Relaxed structures from a DFT study of interstitial C at the threading mixed (a+c) dislocation in AlN (P63mc)

They can include metastable forms and reference structures, such as a clean host or a free molecule. Learned potentials proposed many of the starting structures, and made any amorphous part.

The defect in the dipole's cell (Al336CN336), relaxed in r2SCAN:
673
Lattice="18.421 -18.8895 1.8583 18.7425 18.8895 -2.6399 0 0 9.9566" pbc="T T T"
N 22.896 11.659 -1.534
Al 27.484 7.236 -1.405
N 19.832 11.705 -1.402
N 16.697 11.767 -1.429
Al 25.936 9.856 -1.265
N 21.579 14.38 -1.253
Al 13.495 9.939 -1.171
N 18.514 14.431 -1.187
N 15.394 14.572 -1.234
Al 24.433 7.209 -1.08
Al 26.068 4.576 -1.048
Al 15.11 7.207 -1.01
Al 22.875 9.875 -0.993
Al 24.464 12.523 -1.009
Al 23.035 4.521 -0.851
Al 18.257 7.222 -0.887
Al 21.366 7.206 -0.911
Al 16.648 9.935 -0.934
Al 19.785 9.901 -0.88
Al 15.13 12.719 -0.887
N 20.421 17.107 -0.93
N 17.359 17.178 -0.87
Al 27.899 2.015 -0.775
Al 16.834 4.52 -0.809
Al 19.956 4.523 -0.779
Al 18.305 12.613 -0.755
Al 21.411 12.574 -0.801
Al 24.841 1.851 -0.695
Al 34.501 0.986 -0.572
Al 31.411 1.214 -0.608
Al 18.677 1.823 -0.594
Al 21.762 1.822 -0.622
Al 29.567 -0.533 -0.505
Al 20.104 15.294 -0.533
Al 17.019 15.355 -0.519
Al 26.621 -0.801 -0.441
N 31.876 4.676 -0.284
Al 18.947 18.024 -0.21
Al 28.36 -3.481 -0.126
Al 9.447 0.454 -0.07
Al 33.413 3.701 -0.06
N 7.097 4.409 -0.016
Al 6.563 0.78 0.066
Al 3.508 0.871 0.089
Al 13.177 -3.682 0.233
N 28.981 4.645 0.335
N 8.829 7.086 0.282
Al 30.236 -6.336 0.37
Al 5.434 3.537 0.397
N 10.38 9.889 0.421
N 10.378 4.266 0.469
N 27.437 7.252 0.474
N 8.723 -4.668 0.639
Al 8.625 3.432 0.6
N 11.966 7.115 0.631
N 25.897 9.883 0.62
Al 11.766 -6.374 0.711
Al 30.552 3.884 0.747
Al 7.191 6.201 0.691
N 13.516 9.966 0.744
N 7.173 -7.276 0.798
N 26.054 4.558 0.833
N 24.413 7.212 0.807
Al 29.015 6.404 0.893
N 15.125 7.203 0.903
N 22.85 9.891 0.899
N 24.415 12.562 0.879
Al 10.254 -9.021 0.981
Al 10.276 -3.875 1.004
N 13.679 4.413 0.951
N 23.043 4.51 1.042
Al 10.364 6.122 1.024
N 18.267 7.217 1.016
N 21.364 7.205 0.984
Al 27.47 9.008 1.045
N 16.66 9.94 0.972
N 19.778 9.912 1.019
N 15.149 12.738 1.032
N 32.754 -1.521 1.084
N 27.947 1.951 1.111
N 16.854 4.501 1.099
N 19.973 4.511 1.121
N 18.289 12.635 1.149
N 21.377 12.602 1.096
Al 8.745 -6.416 1.208
N 5.832 -4.576 1.18
N 24.867 1.828 1.205
Al 11.933 8.976 1.159
N 34.533 1.071 1.331
N 31.44 1.372 1.281
N 12.504 1.613 1.321
N 15.606 1.766 1.302
N 18.699 1.805 1.308
N 21.786 1.805 1.279
Al 25.981 6.345 1.309
Al 13.468 11.834 1.298
N 29.568 -0.535 1.368
Al 27.624 3.741 1.388
Al 13.557 6.262 1.403
Al 24.408 8.985 1.376
N 20.054 15.333 1.366
N 16.979 15.391 1.394
Al 32.381 -3.318 1.467
N 7.804 -1.969 1.506
N 20.509 -0.904 1.507
N 23.583 -0.895 1.478
N 26.635 -0.818 1.454
Al 12.161 3.442 1.53
Al 22.926 6.308 1.542
Al 15.069 9.036 1.45
N 4.745 -1.834 1.626
N 11.321 -1.332 1.63
N 14.35 -0.993 1.627
N 17.431 -0.915 1.553
Al 24.613 3.635 1.631
Al 16.712 6.321 1.59
Al 19.837 6.316 1.631
Al 18.218 9.021 1.588
Al 21.331 8.993 1.561
Al 16.685 11.735 1.619
Al 22.914 11.653 1.555
N 22.326 -14.389 1.721
N 19.21 -14.338 1.749
Al 7.393 -3.749 1.738
N 19.223 -3.612 1.733
N 22.302 -3.615 1.695
N 25.39 -3.589 1.727
N 28.404 -3.411 1.749
Al 34.34 -0.747 1.721
Al 15.321 3.586 1.706
Al 21.547 3.614 1.74
Al 19.831 11.691 1.675
N 18.901 18.068 1.688
Al 31.336 -0.537 1.826
N 9.42 0.487 1.792
Al 18.449 3.618 1.764
N 33.388 3.789 1.812
Al 21.568 14.358 1.832
N 16.153 -14.272 1.914
N 20.929 -11.689 1.873
N 24.075 -11.743 1.919
N 22.538 -9.025 1.913
N 20.923 -6.318 1.851
N 24.037 -6.326 1.866
Al 30.142 -4.225 1.851
N 16.165 -3.632 1.854
Al 23.368 0.921 1.911
Al 26.471 1.005 1.853
Al 29.592 1.374 1.924
Al 18.499 14.403 1.885
Al 15.435 14.459 1.914
Al 18.854 -17.972 1.997
N 17.832 -11.646 1.982
N 19.422 -8.994 1.951
N 25.68 -9.04 2.016
N 17.833 -6.308 1.95
N 27.176 -6.265 1.999
Al 4.411 -3.642 2.002
N 6.572 0.82 1.955
Al 14.129 0.837 2.001
N 3.529 0.901 1.987
Al 17.195 0.901 1.977
Al 20.277 0.909 1.954
N 16.338 -8.98 2.131
N 13.15 -3.758 2.098
Al 22.083 -1.798 2.149
Al 25.168 -1.759 2.137
Al 28.251 -1.613 2.114
Al 33.05 2.006 2.084
Al 20.4 17.08 2.15
Al 20.736 -15.294 2.236
N 14.774 -6.341 2.182
Al 19.007 -1.8 2.189
Al 11.179 0.523 2.174
Al 17.346 17.145 2.21
Al 17.667 -15.254 2.329
N 14.768 -11.608 2.258
N 30.312 -6.204 2.274
Al 20.788 -4.508 2.35
Al 23.881 -4.503 2.347
Al 15.943 -1.822 2.272
Al 9.492 -1.485 2.337
Al 6.359 -1.015 2.293
N 5.458 3.574 2.303
Al 22.471 -12.618 2.424
Al 17.728 -4.506 2.44
Al 27.01 -4.42 2.427
Al 12.9 -1.968 2.392
Al 3.268 -0.919 2.366
Al 19.372 -12.58 2.462
Al 20.975 -9.905 2.502
Al 24.094 -9.935 2.53
N 13.265 -8.974 2.452
Al 19.394 -7.201 2.51
Al 22.489 -7.217 2.462
Al 25.624 -7.204 2.533
N 8.644 3.441 2.493
N 30.419 3.72 2.516
Al 17.895 -9.879 2.62
N 11.715 -6.343 2.589
Al 14.715 -4.552 2.649
N 7.221 6.223 2.599
Al 16.317 -12.536 2.658
N 11.726 -11.598 2.675
Al 27.228 -9.962 2.719
Al 16.339 -7.203 2.688
Al 8.202 1.597 2.654
Al 5.124 1.745 2.672
Al 2.048 1.808 2.693
Al 28.769 -7.127 2.773
N 10.149 -3.66 2.774
Al 31.963 4.615 2.829
N 28.956 6.367 2.773
Al 14.838 -9.854 2.885
N 10.205 -8.997 2.862
N 10.419 6.124 2.946
N 27.423 8.983 2.928
Al 13.295 -7.209 3.012
Al 7.102 4.375 3.047
Al 13.296 -12.482 3.051
N 8.69 -6.362 3.087
Al 11.706 -4.555 3.104
N 11.979 8.961 3.075
N 25.929 6.311 3.196
N 13.568 11.8 3.242
Al 11.787 -9.855 3.271
N 27.527 3.667 3.255
N 13.587 6.245 3.313
Al 8.805 7.083 3.342
N 24.372 8.968 3.265
N 12.143 3.451 3.421
Al 29.086 4.624 3.449
N 22.889 6.282 3.436
N 15.101 9.024 3.361
N 22.899 11.658 3.444
Al 10.264 -7.249 3.455
N 32.36 -3.291 3.528
N 24.553 3.591 3.523
Al 10.415 4.294 3.55
N 16.712 6.305 3.495
N 19.816 6.298 3.531
N 18.224 9.015 3.492
N 21.315 8.986 3.457
Al 10.381 9.903 3.465
N 16.724 11.742 3.53
N 7.292 -3.663 3.603
N 34.309 -0.709 3.616
N 15.301 3.565 3.612
N 21.503 3.582 3.639
Al 27.484 7.238 3.573
N 19.84 11.701 3.574
N 31.343 -0.528 3.704
N 18.418 3.592 3.668
Al 11.948 7.126 3.69
Al 25.937 9.857 3.713
N 21.582 14.379 3.726
Al 8.843 -4.626 3.757
C 31.081 -3.827 3.806
N 23.327 0.881 3.813
N 26.438 0.949 3.759
N 29.55 1.315 3.817
Al 13.502 9.944 3.795
N 18.52 14.425 3.787
N 15.443 14.485 3.796
N 18.877 -17.936 3.897
Al 7.222 -7.259 3.896
N 4.343 -3.595 3.893
N 14.102 0.801 3.896
N 17.161 0.867 3.876
N 20.238 0.875 3.855
Al 26.069 4.577 3.931
Al 24.434 7.209 3.898
N 25.161 -1.798 4.041
N 28.278 -1.693 4.031
N 11.16 0.553 4.049
N 33.043 2.057 3.971
Al 13.655 4.456 4.011
Al 15.111 7.208 3.967
Al 16.661 9.921 4.045
Al 22.876 9.874 3.985
Al 24.466 12.523 3.97
N 20.754 -15.265 4.137
N 18.97 -1.834 4.087
N 22.056 -1.831 4.05
Al 23.036 4.52 4.127
Al 18.26 7.217 4.091
Al 21.367 7.204 4.067
Al 19.789 9.898 4.098
Al 15.18 12.648 4.113
N 20.417 17.104 4.051
N 17.345 17.163 4.11
N 17.675 -15.213 4.223
N 20.768 -4.531 4.249
N 15.903 -1.862 4.168
Al 32.746 -1.512 4.205
N 9.435 -1.379 4.238
N 6.3 -0.96 4.195
Al 27.902 2.024 4.206
Al 16.834 4.519 4.169
Al 19.958 4.521 4.199
Al 18.316 12.605 4.221
Al 21.415 12.573 4.177
N 22.483 -12.594 4.326
Al 5.847 -4.598 4.278
N 17.688 -4.534 4.333
N 23.896 -4.524 4.253
N 12.882 -2.024 4.27
N 3.213 -0.872 4.266
Al 24.848 1.848 4.285
N 19.371 -12.557 4.358
N 20.97 -9.895 4.401
N 24.108 -9.927 4.438
N 19.371 -7.209 4.406
N 22.486 -7.222 4.366
N 27.111 -4.446 4.354
Al 34.53 1.022 4.416
Al 31.417 1.251 4.365
Al 12.506 1.68 4.391
Al 15.591 1.796 4.377
Al 18.679 1.822 4.384
Al 21.767 1.82 4.356
Al 20.106 15.29 4.449
N 16.3 -12.509 4.544
N 17.873 -9.871 4.511
N 25.651 -7.209 4.451
N 14.653 -4.588 4.532
Al 26.657 -0.806 4.543
Al 29.601 -0.501 4.464
N 8.151 1.661 4.545
Al 17.037 15.34 4.492
Al 17.397 -17.018 4.626
N 27.266 -9.958 4.633
N 16.296 -7.216 4.577
Al 7.752 -2.044 4.606
Al 17.419 -0.892 4.631
Al 20.497 -0.887 4.585
Al 23.58 -0.878 4.557
N 5.083 1.792 4.57
N 2.005 1.851 4.591
N 28.856 -7.111 4.713
Al 4.717 -1.866 4.705
Al 11.294 -1.212 4.726
Al 14.339 -0.95 4.703
N 31.878 4.686 4.696
Al 19.252 -14.364 4.832
Al 22.35 -14.414 4.795
N 14.798 -9.859 4.77
Al 19.22 -3.595 4.812
Al 22.307 -3.599 4.769
Al 25.428 -3.563 4.792
Al 18.938 18.019 4.769
N 13.251 -12.496 4.929
N 13.237 -7.236 4.895
Al 20.923 -6.305 4.929
Al 24.038 -6.31 4.939
Al 16.168 -3.606 4.939
Al 28.601 -3.413 4.938
Al 9.449 0.454 4.908
Al 33.416 3.715 4.921
Al 16.215 -14.304 5.006
Al 20.946 -11.697 4.951
Al 24.072 -11.748 4.988
Al 19.436 -8.989 5.033
Al 22.537 -9.018 4.987
Al 17.843 -6.294 5.034
N 11.621 -4.634 4.972
Al 6.565 0.78 5.044
N 7.098 4.409 4.961
Al 17.87 -11.656 5.068
Al 25.667 -9.029 5.086
Al 27.189 -6.253 5.082
N 30.774 -4.158 5.082
Al 3.513 0.872 5.068
N 11.739 -9.877 5.152
Al 16.367 -8.976 5.22
Al 13.179 -3.681 5.21
N 10.205 -7.28 5.333
Al 14.797 -6.32 5.276
N 28.972 4.653 5.31
N 8.831 7.084 5.255
Al 14.824 -11.626 5.352
Al 5.435 3.537 5.374
N 10.376 4.265 5.445
N 10.397 9.881 5.368
Al 13.309 -8.984 5.547
Al 30.401 -6.178 5.501
N 27.434 7.255 5.452
N 8.724 -4.668 5.617
Al 8.625 3.431 5.577
N 11.966 7.11 5.608
N 25.896 9.884 5.598
Al 11.767 -6.373 5.689
Al 30.545 3.91 5.721
Al 7.192 6.2 5.666
N 13.524 9.935 5.714
Al 11.785 -11.623 5.774
N 7.174 -7.276 5.776
N 26.055 4.557 5.812
N 24.413 7.212 5.785
N 13.679 4.411 5.929
Al 29.012 6.409 5.872
N 15.128 7.194 5.88
N 22.851 9.891 5.878
N 24.414 12.563 5.857
Al 10.255 -9.02 5.959
Al 10.277 -3.874 5.981
N 23.045 4.509 6.02
Al 10.363 6.118 6.001
N 18.27 7.214 5.996
N 21.365 7.204 5.963
Al 27.469 9.01 6.024
N 16.667 9.932 5.955
N 19.781 9.91 5.998
N 15.169 12.67 6.013
N 32.708 -1.55 6.066
N 27.951 1.948 6.092
N 16.855 4.499 6.077
N 19.974 4.509 6.1
Al 11.934 8.965 6.141
N 18.292 12.628 6.126
N 21.378 12.601 6.074
Al 8.746 -6.415 6.186
N 5.833 -4.576 6.158
N 24.874 1.822 6.184
Al 32.389 -3.39 6.252
N 29.582 -0.554 6.338
N 34.528 1.047 6.319
N 31.448 1.355 6.265
N 12.504 1.612 6.299
N 15.607 1.765 6.28
N 18.7 1.804 6.286
N 21.789 1.804 6.257
Al 25.981 6.345 6.287
Al 13.539 11.76 6.317
N 20.038 15.328 6.347
N 26.663 -0.842 6.434
Al 27.623 3.739 6.37
Al 13.557 6.258 6.381
Al 15.078 9.021 6.431
Al 24.408 8.985 6.354
N 16.941 15.37 6.381
N 17.359 -16.975 6.524
N 7.804 -1.97 6.485
N 17.433 -0.915 6.531
N 20.514 -0.904 6.484
N 23.594 -0.899 6.455
Al 12.162 3.44 6.508
Al 22.927 6.306 6.52
Al 21.332 8.992 6.539
Al 22.914 11.654 6.533
N 4.744 -1.834 6.605
N 11.322 -1.333 6.608
N 14.351 -0.993 6.605
Al 24.615 3.631 6.609
Al 16.715 6.317 6.569
Al 19.838 6.315 6.61
Al 18.222 9.017 6.569
Al 16.699 11.73 6.618
N 22.328 -14.388 6.699
N 19.215 -14.333 6.728
Al 7.393 -3.75 6.717
N 19.229 -3.611 6.71
N 22.318 -3.616 6.669
N 25.435 -3.594 6.687
Al 34.319 -0.775 6.718
Al 15.322 3.585 6.684
Al 18.45 3.617 6.742
Al 21.548 3.613 6.718
Al 19.834 11.691 6.654
N 18.879 18.06 6.664
N 20.927 -6.317 6.829
N 24.049 -6.327 6.844
N 16.167 -3.632 6.832
N 28.63 -3.501 6.833
Al 31.332 -0.522 6.832
N 9.42 0.485 6.77
Al 26.479 0.991 6.831
N 33.389 3.784 6.791
Al 21.56 14.359 6.811
Al 15.284 14.468 6.798
N 16.157 -14.266 6.893
N 20.93 -11.686 6.851
N 24.076 -11.742 6.896
N 19.424 -8.992 6.929
N 22.54 -9.024 6.89
N 17.836 -6.307 6.928
N 6.571 0.819 6.934
Al 20.279 0.909 6.932
Al 23.371 0.918 6.889
Al 29.595 1.379 6.904
Al 18.471 14.398 6.869
Al 18.865 -17.966 6.976
N 17.834 -11.643 6.96
N 25.682 -9.041 6.995
N 27.197 -6.29 6.984
Al 4.412 -3.643 6.981
Al 14.129 0.836 6.979
N 3.527 0.899 6.966
Al 17.196 0.901 6.955
N 16.339 -8.978 7.109
N 13.151 -3.758 7.076
Al 22.089 -1.799 7.125
Al 25.179 -1.767 7.113
Al 28.286 -1.646 7.11
Al 33.049 2.002 7.063
Al 20.387 17.079 7.126
Al 20.739 -15.292 7.214
N 14.769 -11.604 7.236
N 14.775 -6.341 7.16
Al 15.944 -1.822 7.25
Al 19.009 -1.8 7.166
Al 11.179 0.523 7.152
Al 17.314 17.131 7.185
Al 17.673 -15.244 7.31
Al 20.795 -4.507 7.326
Al 23.899 -4.502 7.319
Al 9.492 -1.486 7.315
Al 6.358 -1.017 7.271
Al 3.265 -0.921 7.346
N 5.456 3.569 7.281
Al 19.374 -12.577 7.441
Al 22.472 -12.618 7.402
N 13.265 -8.972 7.431
Al 22.492 -7.215 7.441
N 30.406 -6.193 7.379
Al 17.731 -4.505 7.417
Al 27.047 -4.44 7.395
Al 12.901 -1.968 7.37
Al 20.977 -9.903 7.481
Al 24.095 -9.937 7.51
Al 19.396 -7.199 7.488
Al 25.625 -7.209 7.524
N 8.643 3.437 7.47
N 30.415 3.712 7.485
Al 16.318 -12.531 7.636
Al 17.897 -9.877 7.598
N 11.715 -6.342 7.567
Al 14.716 -4.551 7.627
Al 8.202 1.594 7.632
N 7.213 6.21 7.575
N 11.725 -11.596 7.654
Al 27.235 -9.966 7.686
Al 16.34 -7.201 7.666
Al 5.123 1.742 7.65
Al 2.045 1.805 7.671
N 8.82 8.886 7.744
N 10.204 -8.995 7.84
Al 28.767 -7.166 7.759
N 10.149 -3.659 7.752
Al 31.961 4.607 7.808
N 28.956 6.364 7.752
Al 14.839 -9.852 7.863
N 10.416 6.114 7.925
N 27.423 8.982 7.907
Al 13.298 -12.474 8.031
Al 13.295 -7.208 7.99
Al 30.368 -4.384 8.044
Al 7.099 4.367 8.024
N 8.69 -6.361 8.065
Al 11.706 -4.554 8.083
N 32.145 -3.482 8.113
N 11.967 8.944 8.062
Al 11.787 -9.852 8.25
N 27.527 3.664 8.236
N 25.929 6.311 8.174
N 24.371 8.968 8.243
N 13.541 11.773 8.216
N 13.588 6.24 8.291
Al 8.793 7.062 8.319
N 15.096 9.021 8.343
Al 10.263 -7.248 8.433
N 12.143 3.448 8.401
Al 29.089 4.619 8.43
N 22.887 6.284 8.415
N 21.312 8.988 8.436
N 24.551 3.592 8.5
Al 10.415 4.288 8.529
N 16.711 6.305 8.474
N 19.814 6.3 8.51
N 18.216 9.023 8.473
Al 10.334 9.836 8.458
N 7.29 -3.663 8.582
N 34.242 -0.77 8.597
N 15.301 3.563 8.591
N 18.417 3.592 8.646
N 21.501 3.583 8.617
Al 8.842 -4.625 8.736
N 31.31 -0.574 8.703
N 26.424 0.951 8.733
Al 11.947 7.115 8.67
N 20.234 0.876 8.833
N 23.319 0.884 8.79
N 29.543 1.292 8.792
N 18.874 -17.941 8.876
Al 7.221 -7.257 8.874
N 4.337 -3.595 8.872
N 14.102 0.801 8.874
N 17.159 0.867 8.854
N 33.028 2.039 8.943
N 22.04 -1.831 9.026
N 25.125 -1.799 9.016
N 28.214 -1.693 8.999
N 11.159 0.552 9.027
Al 13.656 4.454 8.991
N 20.752 -15.268 9.116
N 15.9 -1.862 9.146
N 18.963 -1.834 9.065
Al 32.648 -1.691 9.124
N 17.674 -15.219 9.203
N 20.746 -4.533 9.224
N 23.831 -4.531 9.222
N 12.88 -2.024 9.248
N 9.433 -1.379 9.216
N 6.297 -0.96 9.173
N 3.205 -0.873 9.244
N 19.369 -12.56 9.336
N 22.479 -12.599 9.304
N 22.47 -7.229 9.343
Al 5.844 -4.597 9.257
N 17.68 -4.536 9.31
N 26.891 -4.485 9.28
N 20.965 -9.899 9.38
N 24.096 -9.938 9.416
N 19.364 -7.212 9.384
N 25.61 -7.235 9.431
Al 12.505 1.679 9.37
Al 15.589 1.796 9.355
N 16.298 -12.512 9.522
N 17.871 -9.873 9.49
N 14.65 -4.588 9.51
Al 23.56 -0.875 9.535
N 8.15 1.661 9.523
N 5.08 1.791 9.549
Al 17.393 -17.026 9.608
N 28.723 -7.289 9.649
N 16.293 -7.217 9.555
Al 7.75 -2.043 9.585
Al 17.415 -0.891 9.61
Al 20.488 -0.886 9.563
N 1.997 1.847 9.57
N 14.797 -9.862 9.749
N 29.809 -4.612 9.745
Al 22.274 -3.599 9.748
Al 4.711 -1.865 9.683
Al 11.293 -1.212 9.704
Al 14.336 -0.951 9.682
Al 19.251 -14.368 9.811
Al 22.348 -14.418 9.774
Al 19.208 -3.594 9.791
Al 25.338 -3.571 9.772
N 13.249 -12.501 9.908
Al 20.943 -11.7 9.93
N 13.236 -7.237 9.874
Al 20.914 -6.306 9.906
Al 24.017 -6.314 9.915
Al 16.164 -3.606 9.918
Al 16.215 -14.307 9.985
Al 24.068 -11.756 9.965
Al 17.868 -11.658 10.047
Al 19.433 -8.991 10.011
Al 22.532 -9.023 9.965
Al 17.839 -6.295 10.012
Al 27.148 -6.267 10.035
N 11.619 -4.635 9.95
N 11.739 -9.878 10.131
Al 25.657 -9.045 10.059
Al 16.366 -8.978 10.199
Al 14.822 -11.628 10.331
N 10.204 -7.281 10.312
Al 14.795 -6.321 10.255
Al 13.309 -8.985 10.526
Al 11.785 -11.625 10.753
N 17.34 -16.992 11.502
